Calculated properties

tetragonal ordered Ga₀.₅Al₀.₅Sb [P-4m2], Co replacing Al, atomically ordered alloy by HSE (remark: this method missed its lab check) → most positive stable charge 0.00 e, minimum stable charge state -1 e
triclinic ordered GeSe₀.₇₅S₀.₂₅ [P-1], P replacing Se, chemically ordered alloy, 2i site, 3 Ge neighbors, mean bond length 2.56 Å by r2SCAN+rVV10 with HSE06 band edges (remark: this method missed its lab check) → most positive stable charge 0.00 e, minimum stable charge state -1 e